{"formula": "bare (111)-oriented copper surface", "case": "ordered monolayer of the phosphonic acid C11H26NO3P (R-PO(OH)2 → RPO3H* + ½ H2, R = 11-aminoundecyl), 3.64 molecules per nm², 1 per cell", "xc": "rev-vdW-DF2", "remark": "not checked against measurements", "monolayer formation energy per molecule from the uncoated substrate and the vapor (negative values favorable) [eV]": -2.23, "monolayer formation energy per unit area from the uncoated surface and the gas (negative if favourable) [eV/nm²]": -8.1, "work function of the surface without the monolayer [eV]": 5.07}
{"formula": "Al₂O₃(0001) (α phase, clean surface)", "case": "ordered monolayer of the amine C12H27N (R-NH2 → RNH2*, R = dodecyl), 3.41 molecules per nm², 2 per cell", "xc": "rev-vdW-DF2", "remark": "not checked against measurements", "monolayer formation energy per molecule from the uncoated substrate and the vapor (negative values favorable) [eV]": -2.64, "monolayer formation energy per unit area from the uncoated surface and the gas (negative if favourable) [eV/nm²]": -9.0}
{"formula": "bare (110)-oriented tungsten surface", "case": "ordered monolayer of the alkyne C8H6 (R-C≡CH → RCC* + ½ H2, R = phenyl), 4.72 molecules per nm², 2 per cell", "xc": "BEEF-vdW on rev-vdW-DF2 geometries", "remark": "not checked against measurements", "monolayer formation energy per molecule from the uncoated substrate and the vapor (negative values favorable) [eV]": -3.41, "work function of the surface without the monolayer [eV]": 5.05}
{"formula": "clean (1̄11) surface of monoclinic HfO₂", "case": "ordered monolayer of the thiol C11H22S (R-SH → RS* + H*, R = undec-10-enyl, H* on a surface anion), 4.58 molecules per nm², 2 per cell", "xc": "BEEF-vdW on rev-vdW-DF2 geometries", "remark": "not checked against measurements; protons moved, so the layer isn't quite the equation's product", "monolayer formation energy per molecule from the uncoated substrate and the vapor (negative values favorable) [eV]": -1.17}